Computed values

When As substituting for Sb (As_Sb) in Y3Cu3Sb4 (space group No. 220) (1-in-16 replacement) is calculated with HSE06, the calculated largest spacing between adjacent energy levels near the Fermi level is 0.661 eV and the calculated ε(lowest unoccupied) − ε(highest occupied) is 0.661 eV.